Simulation summary

two-atom system of uncharged Ir and Pt in free space, most stable electronic state found, E = 0 for the dissociated atoms | scalar-relativistic MP2 (remark: not checked against measurements; lacks spin-orbit coupling, which matters here) | interatomic potential at 1.1 Å 194.2 eV | interatomic potential at 1.2 Å 119.1 eV | interatomic potential at 1.3 Å 72.70 eV | interatomic potential at 1.4 Å 43.65 eV | interatomic potential at 1.5 Å 25.03 eV
an isolated pair of neutral K and Ti atoms, lowest electronic state found, relative to the separate atoms | scalar-relativistic Hartree-Fock (remark: not checked against measurements) | interatomic potential at 0.2 Å 8086.9 eV | interatomic potential at 0.25 Å 5166.4 eV | interatomic potential at 0.3 Å 3398.8 eV | interatomic potential at 0.35 Å 2329.8 eV | interatomic potential at 0.4 Å 1648.8 eV | interatomic potential at 0.45 Å 1198.0 eV
an isolated pair of neutral K and Cd atoms, lowest electronic state found, relative to the separate atoms | scalar-relativistic ωB97M-V (remark: not checked against measurements) | interatomic potential at 2 Å 4.917 eV | interatomic potential at 2.2 Å 2.927 eV | interatomic potential at 2.4 Å 1.739 eV | interatomic potential at 2.6 Å 0.976 eV | interatomic potential at 2.8 Å 0.510 eV | interatomic potential at 3 Å 0.232 eV
an isolated pair of neutral N and Y atoms, lowest electronic state found, relative to the separate atoms | scalar-relativistic CCSD(T) (remark: not checked against measurements) | interatomic potential at 0.45 Å 793.9 eV | interatomic potential at 0.5 Å 590.8 eV | interatomic potential at 0.6 Å 344.6 eV | interatomic potential at 0.7 Å 204.0 eV | interatomic potential at 0.8 Å 118.9 eV | interatomic potential at 0.9 Å 68.27 eV
two-atom system of uncharged H and Al in free space, most stable electronic state found, E = 0 for the dissociated atoms | scalar-relativistic CCSD(T) (remark: not checked against measurements) | interatomic potential at 0.05 Å 2741.1 eV | interatomic potential at 0.07 Å 1768.9 eV | interatomic potential at 0.1 Å 1072.4 eV | interatomic potential at 0.125 Å 762.0 eV | interatomic potential at 0.15 Å 563.9 eV | interatomic potential at 0.2 Å 335.3 eV
two-atom system of uncharged K and Ca in free space, most stable electronic state found, E = 0 for the dissociated atoms | scalar-relativistic MP2 (remark: not checked against measurements) | interatomic potential at 1.8 Å 8.450 eV | interatomic potential at 2 Å 5.352 eV | interatomic potential at 2.2 Å 3.636 eV | interatomic potential at 2.4 Å 2.564 eV | interatomic potential at 2.6 Å 1.798 eV | interatomic potential at 2.8 Å 1.217 eV
two-atom system of uncharged Mg and Xe in free space, most stable electronic state found, E = 0 for the dissociated atoms | scalar-relativistic LDA (remark: not checked against measurements) | interatomic potential at 1.1 Å 82.50 eV | interatomic potential at 1.2 Å 58.93 eV | interatomic potential at 1.3 Å 42.81 eV | interatomic potential at 1.4 Å 31.26 eV | interatomic potential at 1.5 Å 22.78 eV | interatomic potential at 1.6 Å 16.56 eV
an isolated pair of neutral Zr and Pd atoms, lowest electronic state found, relative to the separate atoms | scalar-relativistic MP2 (remark: not checked against measurements) | interatomic potential at 1.5 Å 13.48 eV | interatomic potential at 1.6 Å 6.404 eV | interatomic potential at 1.8 Å -0.575 eV | interatomic potential at 2 Å -3.023 eV
two-atom system of uncharged Si and P in free space, most stable electronic state found, E = 0 for the dissociated atoms | scalar-relativistic CCSD(T) (remark: not checked against measurements) | interatomic potential at 1.5 Å 3.103 eV | interatomic potential at 1.6 Å 0.061 eV | interatomic potential at 1.8 Å -2.821 eV
two-atom system of uncharged He and Mn in free space, most stable electronic state found, E = 0 for the dissociated atoms | scalar-relativistic CCSD(T) (remark: not checked against measurements) | interatomic potential at 2 Å 0.775 eV | interatomic potential at 2.2 Å 0.516 eV | interatomic potential at 2.4 Å 0.337 eV | interatomic potential at 2.6 Å 0.215 eV | interatomic potential at 2.8 Å 0.134 eV | interatomic potential at 3 Å 0.081 eV
two-atom system of uncharged H and Hf in free space, most stable electronic state found, E = 0 for the dissociated atoms | scalar-relativistic ωB97M-V (remark: not checked against measurements) | interatomic potential at 0.3 Å 488.3 eV | interatomic potential at 0.35 Å 333.7 eV | interatomic potential at 0.4 Å 236.4 eV
two-atom system of uncharged C and Cl in free space, most stable electronic state found, E = 0 for the dissociated atoms | scalar-relativistic MP2 (remark: not checked against measurements) | interatomic potential at 0.1 Å 7737.1 eV | interatomic potential at 0.125 Å 5444.9 eV | interatomic potential at 0.15 Å 4037.8 eV | interatomic potential at 0.2 Å 2449.6 eV | interatomic potential at 0.25 Å 1585.8 eV | interatomic potential at 0.3 Å 1062.5 eV
two-atom system of uncharged Sc and Ir in free space, most stable electronic state found, E = 0 for the dissociated atoms | scalar-relativistic ωB97M-V (remark: not checked against measurements; lacks spin-orbit coupling, which matters here) | interatomic potential at 1.6 Å 0.895 eV | interatomic potential at 1.8 Å -3.135 eV
two-atom system of uncharged Cr and Y in free space, most stable electronic state found, E = 0 for the dissociated atoms | scalar-relativistic ωB97M-V (remark: not checked against measurements) | interatomic potential at 0.6 Å 886.9 eV | interatomic potential at 0.7 Å 523.3 eV | interatomic potential at 0.8 Å 305.7 eV | interatomic potential at 0.9 Å 180.9 eV | interatomic potential at 1 Å 111.1 eV | interatomic potential at 1.1 Å 68.17 eV
an isolated pair of neutral Y and Zr atoms, lowest electronic state found, relative to the separate atoms | scalar-relativistic MP2 (remark: not checked against measurements) | interatomic potential at 0.3 Å 9667.2 eV | interatomic potential at 0.5 Å 2355.7 eV | interatomic potential at 0.6 Å 1289.3 eV | interatomic potential at 0.7 Å 773.1 eV | interatomic potential at 0.8 Å 487.8 eV | interatomic potential at 0.9 Å 312.8 eV
two-atom system of uncharged Rb and Tl in free space, most stable electronic state found, E = 0 for the dissociated atoms | scalar-relativistic ωB97M-V (remark: not checked against measurements; lacks spin-orbit coupling, which matters here) | interatomic potential at 1.8 Å 13.80 eV | interatomic potential at 2 Å 7.092 eV | interatomic potential at 2.2 Å 3.574 eV | interatomic potential at 2.4 Å 1.696 eV | interatomic potential at 2.6 Å 0.710 eV | interatomic potential at 2.8 Å 0.228 eV
two-atom system of uncharged Zn and Ba in free space, most stable electronic state found, E = 0 for the dissociated atoms | scalar-relativistic r²SCAN (remark: not checked against measurements) | interatomic potential at 0.3 Å 9905.0 eV | interatomic potential at 0.35 Å 6682.1 eV | interatomic potential at 0.4 Å 4674.3 eV | interatomic potential at 0.45 Å 3279.3 eV | interatomic potential at 0.5 Å 2355.2 eV | interatomic potential at 0.6 Å 1311.8 eV
two-atom system of uncharged Ga and Cs in free space, most stable electronic state found, E = 0 for the dissociated atoms | scalar-relativistic r²SCAN (remark: not checked against measurements) | interatomic potential at 2.2 Å 1.967 eV | interatomic potential at 2.4 Å 0.577 eV | interatomic potential at 2.6 Å -0.146 eV | interatomic potential at 2.8 Å -0.495 eV
free pair of neutral oxygen atoms, most stable electronic state found, E = 0 for the dissociated atoms | scalar-relativistic CCSD(T) (remark: not checked against measurements) | interatomic potential at 0.6 Å 80.08 eV | interatomic potential at 0.8 Å 14.60 eV | interatomic potential at 0.9 Å 3.191 eV | interatomic potential at 1 Å -2.212 eV | interatomic potential at 1.1 Å -4.435 eV
an isolated pair of neutral Ne and Cd atoms, lowest electronic state found, relative to the separate atoms | scalar-relativistic LDA (remark: not checked against measurements) | interatomic potential at 0.5 Å 948.8 eV | interatomic potential at 0.6 Å 532.9 eV | interatomic potential at 0.7 Å 317.1 eV | interatomic potential at 0.8 Å 197.7 eV | interatomic potential at 0.9 Å 127.6 eV | interatomic potential at 1 Å 83.78 eV
two-atom system of uncharged Al and Sr in free space, most stable electronic state found, E = 0 for the dissociated atoms | scalar-relativistic Hartree-Fock (remark: not checked against measurements) | interatomic potential at 0.5 Å 1037.0 eV | interatomic potential at 0.6 Å 586.9 eV | interatomic potential at 0.7 Å 352.7 eV | interatomic potential at 0.8 Å 228.6 eV | interatomic potential at 0.9 Å 157.2 eV | interatomic potential at 1 Å 111.2 eV
two-atom system of uncharged Cs and Pb in free space, most stable electronic state found, E = 0 for the dissociated atoms | scalar-relativistic r²SCAN (remark: not checked against measurements; lacks spin-orbit coupling, which matters here) | interatomic potential at 2 Å 10.07 eV | interatomic potential at 2.2 Å 4.783 eV | interatomic potential at 2.4 Å 2.057 eV | interatomic potential at 2.6 Å 0.550 eV | interatomic potential at 2.8 Å -0.549 eV | interatomic potential at 3 Å -1.157 eV
two-atom system of uncharged Pd and Tl in free space, most stable electronic state found, E = 0 for the dissociated atoms | scalar-relativistic Hartree-Fock (remark: not checked against measurements; lacks spin-orbit coupling, which matters here) | interatomic potential at 1.1 Å 202.6 eV | interatomic potential at 1.2 Å 132.9 eV | interatomic potential at 1.3 Å 88.42 eV | interatomic potential at 1.4 Å 59.03 eV | interatomic potential at 1.5 Å 38.55 eV | interatomic potential at 1.6 Å 24.87 eV
two-atom system of uncharged Cl and Ar in free space, most stable electronic state found, E = 0 for the dissociated atoms | scalar-relativistic Hartree-Fock (remark: not checked against measurements) | interatomic potential at 1.6 Å 11.05 eV | interatomic potential at 1.8 Å 5.894 eV | interatomic potential at 2 Å 3.138 eV | interatomic potential at 2.2 Å 1.667 eV | interatomic potential at 2.4 Å 0.878 eV | interatomic potential at 2.6 Å 0.457 eV
an isolated pair of neutral P and I atoms, lowest electronic state found, relative to the separate atoms | scalar-relativistic Hartree-Fock (remark: not checked against measurements) | interatomic potential at 0.25 Å 8387.4 eV | interatomic potential at 0.3 Å 5606.8 eV | interatomic potential at 0.35 Å 3850.6 eV | interatomic potential at 0.4 Å 2709.3 eV | interatomic potential at 0.45 Å 1967.7 eV | interatomic potential at 0.5 Å 1474.0 eV
an isolated pair of neutral He and Ar atoms, lowest electronic state found, relative to the separate atoms | scalar-relativistic CCSD(T) (remark: the same calculation in r2SCAN missed its lab check on noble gases' repulsion below 80 eV) | interatomic potential at 0.6 Å 77.07 eV | interatomic potential at 0.7 Å 50.07 eV | interatomic potential at 0.8 Å 35.92 eV | interatomic potential at 0.9 Å 26.96 eV | interatomic potential at 1 Å 20.08 eV | interatomic potential at 1.1 Å 14.86 eV
an isolated pair of neutral Ga and Ge atoms, lowest electronic state found, relative to the separate atoms | scalar-relativistic CCSD(T) (remark: not checked against measurements) | interatomic potential at 1.3 Å 25.17 eV | interatomic potential at 1.4 Å 15.87 eV | interatomic potential at 1.5 Å 9.723 eV | interatomic potential at 1.6 Å 5.653 eV | interatomic potential at 1.8 Å 1.172 eV | interatomic potential at 2 Å -0.955 eV
two-atom system of uncharged Zr and Hg in free space, most stable electronic state found, E = 0 for the dissociated atoms | scalar-relativistic ωB97M-V (remark: not checked against measurements) | interatomic potential at 2.4 Å 0.894 eV | interatomic potential at 2.6 Å 0.286 eV | interatomic potential at 2.8 Å 0.003 eV
an isolated pair of neutral B and Kr atoms, lowest electronic state found, relative to the separate atoms | scalar-relativistic Hartree-Fock (remark: not checked against measurements) | interatomic potential at 0.9 Å 71.03 eV | interatomic potential at 1 Å 46.90 eV | interatomic potential at 1.1 Å 31.01 eV | interatomic potential at 1.2 Å 20.69 eV | interatomic potential at 1.3 Å 13.88 eV | interatomic potential at 1.4 Å 9.499 eV
two-atom system of uncharged Mg and Cl in free space, most stable electronic state found, E = 0 for the dissociated atoms | scalar-relativistic PBE0 (remark: not checked against measurements) | interatomic potential at 0.4 Å 995.2 eV | interatomic potential at 0.45 Å 754.0 eV | interatomic potential at 0.5 Å 557.8 eV | interatomic potential at 0.6 Å 314.5 eV | interatomic potential at 0.7 Å 189.1 eV | interatomic potential at 0.8 Å 120.7 eV
free pair of neutral tellurium atoms, most stable electronic state found, E = 0 for the dissociated atoms | scalar-relativistic PBE0 (remark: not checked against measurements) | interatomic potential at 2.4 Å -2.840 eV
two-atom system of uncharged Ni and Re in free space, most stable electronic state found, E = 0 for the dissociated atoms | scalar-relativistic r²SCAN (remark: not checked against measurements; lacks spin-orbit coupling, which matters here) | interatomic potential at 1.6 Å 4.123 eV | interatomic potential at 1.8 Å -0.601 eV | interatomic potential at 2 Å -2.113 eV